First-principles data

one additional Co atom in an amorphous borosilicate network with four B atoms per 15 Si atoms, mean over cells' lowest sites
functional: DFT-r2SCAN
remark: not checked against measurements; the glass is a bond-switching model
(2+/+) CTL above the VBM: 1.67 eV
(+/0) CTL above the VBM: 4.01 eV
acceptor ionization energy (0/−): 4.65 eV

alpha-quartz SiO2 (P3221), Al on Si's site next to interstitial F, charge -1, spin 1/2, about C1 symmetry, nucleus: Al with 4 O at 1.70 to 1.83 Å, part of the defect, 1.83 Å from the atom with the most spin
functional: DD-PBE0 on HSE06 geometries
e²qQ/h of ²⁷Al: 12.3 MHz
atomic spin population (Voronoi partitioning): -0.003 electrons